V_O + N near the interface of a-Al2O3 on a-In3GaZn2O8, within non-crystalline In3GaZn2O8, 2.6 Å from interface no. 1 / HISS (remark: one site in one model; a metastable level in HSE06; the same calculation in HSE06 missed its lab check) / transition level above valence band of amorphous In3GaZn2O8 (+1/0) 1.47 eV
an O vacancy near the interface of amorphous HfO2 on amorphous In3GaZn2O8, 2.0 Å into the amorphous HfO2 from interface 1, at a site bonded to 2 Hf + 1 Zn / TASK (remark: one site in one model; one charge is only metastable; the carrier is trapped on other atoms nearby; not converged with the cell's size; a lower structure may be missing; the same calculation in HSE06 missed its lab check) / transition level above valence band of amorphous In3GaZn2O8 (+2/+1) 2.45 eV